DFT results

We ran DFT (r2SCAN) on hydrogen interstitial (H_i) in a-InGaZnO₄ quenched at a rate of 270 K/ps (structure 7, 168 atoms per cell) (remark: a learned potential made the glass; not checked against measurements; the RPA puts such levels lower in energy) and found that its charge transition level ε(+1/-1) below the CBM using the lowest-energy site of each charge state (-1 state restricted to the hydride) is -1.00 eV and its E_CBM − ε(+1/-1), each charge state in its own ground-state site is -0.87 eV. We ran rev-vdW-DF2 on Au_3 on α-cristobalite SiO₂(101) with 4.9 F/nm² (adsorbed without reacting with the surface) (remark: the same calculation in r2SCAN+rVV10 missed its lab check; the flat form isn't level) and found that its energy of the heaped or upright form less the flat-lying form is -0.06 eV.